Computed values

NaAg2AsO4 in I-42m, Si substituting for As, 1 in 4 | optB86b-vdW (remark: doubtful: the moment doesn't fit the electron count, so bands are partly filled on this k-mesh) | calculated largest energy gap near the Fermi level: 0.493 eV | calculated gap between the highest occupied and lowest unoccupied levels: 0.000 eV
beryllia (BeO) in No. 136, gold on the beryllium site, 1 in 32 | DD-RSH-CAM (remark: doubtful) | calculated largest energy gap near the Fermi level: 4.620 eV [experiment: undoped BeO (P63mc): band gap = 10.6 eV]
rutile magnesium fluoride, selenium on the fluorine site, under -1% of biaxial strain in the (001) plane, 1 in 16 | GGA-PBEsol | calculated largest energy gap near the Fermi level: 3.149 eV | calculated gap between the highest occupied and lowest unoccupied levels: 0.434 eV [experiment: undoped MgF2 (P42/mnm): band gap = 12.0 eV]
ordered Sc0.5Ga0.5N in No. 166, neutral gallium-site vacancy, 28-atom cell | r2SCAN meta-GGA (remark: doubtful: the moment doesn't fit the electron count, so bands are partly filled on this k-mesh) | calculated largest energy gap near the Fermi level: 1.948 eV | calculated gap between the highest occupied and lowest unoccupied levels: 0.000 eV
ilmenite cadmium metastannate, strontium on the cadmium site, 1 in 8 | HSE06 hybrid DFT | calculated largest energy gap near the Fermi level: 2.975 eV | calculated gap between the highest occupied and lowest unoccupied levels: 2.975 eV [experiment: undoped CdSnO3 (ilmenite, R-3): band gap = 3.07 eV]
SrPb2Te3 in No. 12 | HSE06 hybrid DFT | calculated largest energy gap near the Fermi level: 1.752 eV | calculated gap between the highest occupied and lowest unoccupied levels: 1.752 eV
ordered KNaS0.5Se0.5 in No. 99, neutral interstitial hydrogen atom, 24-atom cell | r2SCAN meta-GGA | calculated largest energy gap near the Fermi level: 1.224 eV | calculated gap between the highest occupied and lowest unoccupied levels: 1.224 eV
KCuTe in No. 187, neutral copper-site vacancy, 24-atom cell | HISS (remark: doubtful) | calculated largest energy gap near the Fermi level: 1.872 eV | total spin magnetic moment of the cell: 0.000 μB | max. atomic spin moment m_s: 0.031 μB